Computed values

Calculations on an isolated Co adatom at the B-type step (triangular microfacet) on Zr(0001) with transition-state theory on r²SCAN+rVV10 with PBEsol's prefactor (remark: this method missed its lab check on barriers; functionals disagree on its spin; the slab's magnetism may be an artefact) yield a hopping rate per path for step descent at 25 °C of 1.7e-08 s⁻¹, a hopping rate per path for step descent at 100 °C of 0.00020 s⁻¹, a hopping rate per path for step descent at 250 °C of 8.7 s⁻¹ and a hopping rate per path for step descent at 400 °C of 3300 s⁻¹.
With r²SCAN ΔSCF on HSE06 geometries, we obtain for an In atom (bonded to 3 O at 2.11 to 2.25 Å and 1 Ga at 2.64 Å; 3.3 Å from the defect's centre; 6.2 Å into the amorphous InGaZnO4 from the other interface) at an O vacancy with added 2 H (charge +2; 5.1 Å into the amorphous InGaZnO4 from the interface) in a stack of amorphous InGaZnO₄ capped with amorphous HfO₂ (remark: atoms' shifts narrowly missed their lab check; one small model of the interface; includes a wider rearrangement of the stack; the passivant doesn't stay bonded at the defect) an In 3d binding energy shift with respect to the same atom without the defect of 0.41 eV.